{"formula": "reaction of [Zr(OH)₂(H₂O)₆]²⁺ with C₄H₆O₆ in water to give [Zr(C₄H₄O₆)(H₂O)₆]²⁺ and 2 H₂O", "case": "ligand, in any protonation state: L-tartrate", "xc": "r2SCAN-D4/SMD//B3LYP-D4 with no outer waters", "remark": "not checked against measurements, and ωB97M-V/SMD's mean absolute error on binding constants is 8.1 log units", "log10 of the equilibrium constant at 25 °C": 7.9}
{"formula": "gas-phase dissociative electron attachment e⁻ + AlMe3(AsH3) → AlMe2(AsH3) + CH3⁻", "xc": "B2GP-PLYP-D3(BJ)//ωB97X-D3(BJ)", "remark": "not checked against measurements", "thermochemical threshold energy at 0 K [eV]": 3.56}
{"formula": "an O vacancy near the interface of HfO2/SiO2 on Si(001)", "case": "0.9 Å into the amorphous SiO2 from interface 4, the lower (001) face of Si against SiO2, at a site bonded to 2 Si", "xc": "HSE06 hybrid DFT", "remark": "one site in one model; one charge is only metastable; this method missed its lab check; includes rebonding", "mass-weighted displacement ΔQ between the charge states (+1/0) [amu^½ Å]": 14.7}
{"formula": "amorphous HfO2 with 6.7 OH per nm²", "case": "methoxo(methyl)bis(methylcyclopentadienyl)hafnium adsorbed, 1.19 nm² cell, gas at 10 Pa", "xc": "transition-state theory on rev-vdW-DF2//r2SCAN+rVV10", "remark": "not checked against measurements; one patch of a glass that a learned potential made", "log10 of the equilibrium fractional coverage by the intact molecule, ignoring reactions (250 °C)": -3.6}
{"formula": "amorphous InGaZnO₄ cooled from the melt at 3 K/ps", "case": "Zn atom (bonded to 4 O; to 5 O without the defect; 2.50 Å from the defect) at an O vacancy holding one H (charge +1; as H on metal; the missing O was bonded to 1 In, 1 Ga and 2 Zn; nearest metals Ga at 1.9 Å, Zn at 2.1 Å, Zn at 2.5 Å, In at 2.6 Å and Ga at 3.5 Å)", "xc": "HSE06 on r2SCAN geometries", "remark": "such values missed their lab check; a learned potential made the glass", "quadrupole coupling C_Q of ⁶⁷Zn [MHz]": -30.5}
{"formula": "an N vacancy with added O near the interface of SiO2 on Si3N4", "case": "1.1 Å into the amorphous SiO2 from interface 1", "xc": "HISS", "remark": "one site in one model; shallow levels aren't counted", "stable charge with the Fermi level at the VBM of amorphous Si3N4 [e]": 1, "stable charge with the Fermi level at the CBM of amorphous Si3N4 [e]": -1}
{"formula": "SiMe3(NHSiMe3) adsorbed on amorphous SiO2 with 4.1 F per nm²", "case": "non-dissociative adsorption, θ = 0.69 nm⁻²", "xc": "rev-vdW-DF2//r2SCAN+rVV10", "remark": "not checked against measurements; one small patch, and a learned potential made the glass; the surface is metastable, as it has a lower form", "adsorption energy (negative if bound) [eV]": -0.61}
{"formula": "In-Ga-Zn oxide (amorphous, 1:1:2 metal atomic ratio)", "case": "Ga atom (bonded to 4 O; 3.74 Å from the defect) at interstitial H (charge -1; as H on metal; nearest metals Ga at 1.6 Å, Zn at 2.1 Å, Ga at 2.6 Å, Zn at 2.7 Å and Ga at 3.1 Å)", "xc": "r2SCAN meta-GGA", "remark": "not checked against measurements; a learned potential made the glass; usually not the lowest form at this charge; without the cell's charged background, about 0.2 eV higher per unit of positive charge; with the core hole its sign may differ", "initial-state Ga 1s binding-energy shift (relative to its element's mean in the defect-free film) [eV]": -0.10, "initial-state Ga 1s binding-energy shift (relative to the same atom without the defect) [eV]": -0.04}
{"formula": "C solute occupying an interstice in the Σ3 (111)/[11̄0] symmetric tilt GB of bcc Mo", "case": "one C per 0.17 nm² of grain boundary, 0 K tensile test along the boundary normal without Poisson contraction, 30-site bicrystal, smallest width 4.5 Å, boundary separation 14 Å, strain referenced to the pristine bicrystal length, tensile positive", "xc": "RPBE", "remark": "not fully relaxed; a rearranged structure's, as it has already given way in part", "normal stress (at 24% strain) [GPa]": 21.4}
{"formula": "a shorted capacitor of polar (Pca21) Hf0.5Zr0.5O2 (111) between Ru(0001) electrodes", "case": "6 cation planes thick, ordered alloy, at +2% biaxial strain, hcp Ru strained to fit the film, abrupt single-domain model, polarization counted from cubic fluorite, at the interface that the polarization points toward", "xc": "r2SCAN+rVV10", "remark": "not checked against measurements", "areal density of contacts from the film's O to the electrode's Ru [per nm²]": 6.4, "shortest length of contacts from the film's O to the electrode's Ru [Å]": 2.03, "mean length of contacts from the film's O to the electrode's Ru [Å]": 2.07, "areal density of contacts from the film's Zr to the electrode's Ru [per nm²]": 17.0, "shortest length of contacts from the film's Zr to the electrode's Ru [Å]": 2.93, "mean length of contacts from the film's Zr to the electrode's Ru [Å]": 3.39}
{"formula": "Ru (0001), bare", "case": "reaction C5H14NSi* + H2 → SiMe3(NMe2) + H* at a full inhibitor layer of (dimethylamino)trimethylsilane (bound by SiMe3(NMe2) → SiC5H14N* + ½ H2; 1.9 per nm²), lateral cell area 1.57 nm², under 10 Pa of gas", "xc": "transition-state theory on optB88-vdW//r2SCAN+rVV10", "remark": "r2SCAN+rVV10 missed its lab check on layers' densities and losses", "Arrhenius activation energy of desorption of the gaseous product (250 °C) [eV]": 1.05, "log10 of the rate constant of desorption of the gaseous product in s⁻¹ (250 °C)": 8.4}
{"formula": "gas-phase dissociative ionization e⁻ + InEt → In + C2H5⁺ + 2 e⁻", "xc": "B2GP-PLYP-D3(BJ)//ωB97X-D3(BJ)", "remark": "not checked against measurements", "thermochemical threshold energy at 0 K [eV]": 10.03}
{"formula": "HN(CH3)2 adsorbed on Al/Rh-terminated RhAl(110)", "xc": "RPBE//rev-vdW-DF2", "remark": "the same calculation in rev-vdW-DF2 missed its lab check", "adsorption energy (negative if bound) [eV]": -0.36, "formation energy (against CH4(g), NH3(g) and H2(g)) [eV]": 1.83}
{"formula": "the gas-phase reaction [AlMe2(NEtMe)]2 → 2 AlMe2(NEtMe)", "xc": "a collision-limit estimate on ωB97M(2)//PBE0-D3(BJ)", "remark": "not checked against measurements", "log10 of an upper bound on the high-pressure rate constant in s⁻¹ (200 °C)": -3.3, "log10 of an upper bound on the high-pressure rate constant in s⁻¹ (300 °C)": 0.9, "log10 of an upper bound on the high-pressure rate constant in s⁻¹ (400 °C)": 3.8}
{"formula": "wurtzite-structure GaN with 41.7% of its cation sites occupied by Sc", "case": "(0001)-oriented film at -2% epitaxial strain, biaxial, one Ga₂₈Sc₂₀N₄₈ special quasirandom structure, uniform switching through the hexagonal layered (h-BN-type) phase", "xc": "r2SCAN meta-GGA", "remark": "not checked against measurements", "switching barrier [meV per formula unit]": 392.1, "energy of the reversed state relative to the start, with the dopants left in place [meV per formula unit]": -1.3}
{"formula": "gas-phase reaction HfCl3(OtBu) → HfCl3 + OtBu", "xc": "ωB97M(2)//PBE0-D3(BJ)", "remark": "not checked against measurements", "bond dissociation enthalpy at 298 K [kJ/mol]": 534.0}
{"formula": "clean wz-ZnO(101̄0) surface", "case": "O atom (in ClMoO2; bonded to Mo) of the adsorbed product of the step MoO2Cl2 → MoO2Cl* + Cl*, coverage = 0.75/nm2", "xc": "PBEsol ΔSCF on r2SCAN+rVV10 geometries", "remark": "not checked against measurements; the product may have lower forms; less sure, as electrons probably drifted into a level that the hole pulls down", "core-level O 1s binding-energy shift (relative to O bonded to Mo in gaseous MoO2Cl2) [eV]": -1.98}
{"formula": "wurtzite-structure Al₀.₇₅Sc₀.₂₅N with 8.33% of its cation sites occupied by Y", "case": "single-domain (0001) epitaxial film, +1% biaxial strain, alloy modeled by one Al₃₂Sc₁₂Y₄N₄₈ SQS", "xc": "DFT-LDA", "remark": "the same calculation in r2SCAN+rVV10 missed its lab check", "piezoelectric constant d33,f of a clamped film (along its normal) [pm/V]": 15.68}
{"formula": "gas-phase ion-pair formation e⁻ + iPr-amd → (CH3)2CHNCNCH(CH3)2⁺ + CH3⁻ + e⁻", "case": "parent molecule: the neutral radical of the N,N'-diisopropylacetamidinato ligand", "xc": "B2GP-PLYP-D3(BJ)//ωB97X-D3(BJ)", "remark": "not checked against measurements", "thermochemical threshold energy at 0 K [eV]": 9.24}
{"formula": "gaseous SiMe3(iBu)", "case": "name: isobutyltrimethylsilane", "xc": "r2SCAN-D4//ωB97X-D3(BJ)", "remark": "not checked against measurements", "vertical ionization energy [eV]": 9.28, "adiabatic ionization energy [eV]": 8.43}
{"formula": "indium gallium oxide (amorphous, 1 In per 1 Ga)", "case": "O atom (bonded to 2 In and 1 Ga; to 3 In and 1 Ga without the defect; 3.13 Å from the defect) at an O vacancy (charge 0; the missing O was bonded to 1 In and 2 Ga; nearest metals Ga at 1.4 Å, Ga at 1.6 Å, In at 2.6 Å, In at 3.8 Å and In at 3.9 Å)", "xc": "HSE06 on r2SCAN geometries", "remark": "such values missed their lab check; a learned potential made the glass", "quadrupole coupling C_Q of ¹⁷O [MHz]": -2.79}
{"formula": "one Zr atom on free-standing monolayer 1H-TaS2 with two S vacancies, one in each face and as close as they can be", "case": "at the transition state for passing through", "xc": "rev-vdW-DF2", "deformation energy of the sheet [eV]": 3.23}
{"formula": "cubic indium sesquioxide", "case": "pair made of a Si-for-In substitution and a N-for-O substitution, charge 0, C1 symmetry, atom: the defect's N, with 1 Si, 3 In and 1 O as neighbours", "xc": "r2SCAN meta-GGA", "remark": "the structure may be metastable in r2SCAN", "single-atom (Einstein) wavenumber (stiffest axis, with all other atoms held) [cm-1]": 794, "single-atom (Einstein) wavenumber (middle axis, with all other atoms held) [cm-1]": 497, "single-atom (Einstein) wavenumber (softest axis, with all other atoms held) [cm-1]": 494}
{"formula": "face-centred cubic rhodium (111) with a thin melt-quenched SiO₂ cap layer", "case": "layer areal density 39 atoms/nm², average of 2 samples, 100 Å² in-plane cell", "xc": "LAK + Boltzmann transport", "remark": "the same calculation in r2SCAN missed its lab check; a learned potential made the layer", "diffuseness 1 - p of electron scattering (share of drift momentum lost, 0 if specular)": 0.922, "added resistivity times thickness per surface of a thick film [μΩ cm nm]": 4.77}